NaCl-type CaTe by PET-MAD-S 1.6 (machine-learned potential) => κ$_{l}$,avg (300 K) 8.566 W m-1 K-1, mean phonon thermal conductivity κ$_{ph}$ at room temperature, excluding phonon-isotope scattering 8.878 W m-1 K-1